DFT results

[r2SCAN+rVV10] HoErGeBr2 (P3m1, #156): layer strain when freed = 0.0 %, layer spacing in the crystal = 9.74 Å, shortest contact between layers = 3.92 Å
[r2SCAN+rVV10 with HSE06 band edges] ScInS3 (Cmc21, #36), Mg atom occupying an In lattice site (MgIn): transition level above valence band (+1/0) = 0.10 eV, transition level below conduction band (+1/0) = 2.57 eV, transition level above valence band (0/-1) = 0.24 eV, transition level below conduction band (0/-1) = 2.43 eV
[r²SCAN] yttrium aluminium monoclinic (Y4Al2O9), neutral missing Al atom (VAl), Wyckoff 4e, x = 0.22, y = 0.18, z = 0.63, aluminum-rich growth conditions: unrelaxed formation energy = 13.12 eV, change of net moment = 1 μB
[r²SCAN] B20 CoSi, neutral missing Co atom (VCo), Co-rich: unrelaxed formation energy = 1.44 eV, change of net moment = 0.0 μB
[r2SCAN with HSE06 band edges] ZnInGaO4 (R3m), Na on In's site, in the growth that favours it most (remark: further charges may be stable): formation energy with Fermi level at valence band top (charge 0) = 4.60 eV, formation energy with Fermi level at valence band top (charge -1) = 4.91 eV, formation energy with Fermi level at valence band top (charge -2) = 6.01 eV
[r²SCAN] Ag3In2(PO4)3 (C2/c, #15), (010) surface plane, half a layer of Ag4O4 termination above 2 O, from the bulk band edges: ionization potential = 6.59 eV
[r2SCAN+rVV10] C4H6Ag2Mo4N6O13 (P-1): energy above hull = 154 meV/atom, cohesive energy = 5.04 eV/atom, density = 3.95 g/cm³
[HSE] LiTlS (P4/nmm), Pb on Tl's site: transition level above valence band (+1/0) = 1.51 eV, transition level below conduction band (+1/0) = 0.00 eV